DFT results

1. TiHfBaEuO₆ (space group F4̄3m, cubic), biaxially strained by -1% in the (001) plane: DFT-r2SCAN highest spin magnetic moment among all atomic sites 6.509 μ_B